Simulation summary

Crystal; System; Theory; Result
gas-phase abstraction Cu(iPr-amd) + Cl → Cu(CH3CH(CH2)NC(CH3)NCH(CH3)CH3) + HCl; iPr-amd: N,N'-diisopropylacetamidinate; ωB97X-D3(BJ); "Hirshfeld charge on the Cu in the first product 0.43 e; Cl-H distance (new bond in the second product) 1.28 Å; Cl-H Mayer bond order (new bond in the second product) 0.99; Hirshfeld charge on the Cl in the second product -0.13 e"
gas-phase abstraction Cu(acac)2 + OH → Cu(CH3C(O)CHC(CH2)O)(acac) + H2O; acac: acetylacetonate; ωB97X-D3(BJ); "Hirshfeld charge on the Cu in the first product 0.65 e; O-H distance (new bond in the second product) 0.96 Å; O-H Mayer bond order (new bond in the second product) 1.00; Hirshfeld charge on the O in the second product -0.33 e"